DFT results

formula, symmetry, case, theory, result, measured
LiNbO3-type LiTaO3, -, -, PBEsol, lattice constant a 5.128 Å; lattice constant c 13.74 Å; density 7.512 g/cm³; mean distance to the nearest neighbour 1.935 Å; mean distance from Ta to its 6 nearest neighbours 1.984 Å, "a = 5.153, c = 13.78 Å (rhombohedral perovskite), density 7450 kg/m³ (single crystal, trigonal 3m)"
AlGaN2, P3m1, periodic 1/1 multilayer, GW (G0W0 from PBE), calculated band gap 3.87 eV, -
FeRuCo3Ni3, Pmm2, periodic 2/2 multilayer, PBE, density 9.265 g/cm³; mean distance to the nearest neighbour 2.505 Å; lattice constant a 3.595 Å; lattice constant b 3.599 Å; lattice constant c 14.12 Å; mean distance from Fe to its 12 nearest neighbours 2.513 Å, -
TaSnC2, P3m1, periodic 2/2 multilayer, PBEsol, formation energy 0.46 eV per atom, -